Simulation summary

DFT (r2SCAN) gives Ta$_{2}$Mo (space group P-3m1) a cell volume per atom of 17.1 Å³/atom.

DFT-LDA predicts that antimony at the silicon position (Sb$_{Si}$) in Cu$_{2}$ZnSiS$_{4}$ (space group Pc) (1 in 4) has a total spin magnetic moment of the cell of 0.908 μ_B and a maximum local spin moment of 0.156 μ_B.